Computed values

PET-OMat-S (machine-learned potential) predicts that CuZn7C2 (space group P4/mmm) has a c11 of 91.92 GPa, a c12 of 61.44 GPa, a c13 of 69.54 GPa, a c33 of 151.0 GPa and a c44 of 19.27 GPa.
PBEsol gives K5AgSe3 (space group P-62m) (remark: doubtful: the cell is unstable against strain in DFT) a c11 of 27.87 GPa, a c12 of 24.32 GPa, a c13 of 0.14 GPa, a c33 of 23.64 GPa and a c44 of -6.75 GPa.
MACE-MPA-0 (machine-learned potential) predicts that InBN2 (space group P3m1) (remark: doubtful: the cell is unstable against strain in DFT) has a c11 of 74.64 GPa, a c12 of 313.8 GPa, a c13 of 94.05 GPa, a c33 of 472.8 GPa and a c44 of 71.86 GPa.
MACE-MPA-0 (machine-learned potential) predicts that HfZr2Se6 (space group I4/mmm) has a c11 of 82.47 GPa, a c12 of 93.72 GPa, a c13 of 61.91 GPa, a c33 of 112.7 GPa and a c44 of -5.09 GPa.
PET-OMat-S (machine-learned potential) gives MgMnO2 (space group P4/mmm) (remark: not the ground state) a c11 of 251.0 GPa, a c12 of 123.7 GPa, a c13 of -29.01 GPa, a c33 of 163.3 GPa and a c44 of -6.63 GPa.
MACE-MPA-0 (machine-learned potential) gives MoPt2Ni2Si4 (space group P3m1) a c11 of 172.3 GPa, a c12 of 151.0 GPa, a c13 of 127.3 GPa, a c33 of 220.5 GPa and a c44 of -13.10 GPa.
PBE gives AuCu2 (space group Fm-3m) (remark: doubtful: the cell is unstable against strain in DFT) a c11 of 87.69 GPa, a c12 of 97.52 GPa and a c44 of -15.66 GPa.
PBEsol gives NaSn2 (space group I4/mmm) (remark: doubtful: the cell is unstable against strain in DFT) a c11 of 27.20 GPa, a c12 of 53.55 GPa, a c13 of 24.18 GPa, a c33 of 32.99 GPa and a c44 of 10.63 GPa.